Computed values

Crystal; Symmetry; Case; Functional; Thermopower at room temperature for a doping level of 1e+18 cm⁻³ [μV/K]; Thermopower at room temperature for a doping level of 1e+19 cm⁻³ [μV/K]; Thermopower at room temperature for a doping level of 1e+20 cm⁻³ [μV/K]
BaSi2O5; #62; free carriers (electrons); r²SCAN + spin-orbit coupling; -398; -206; -68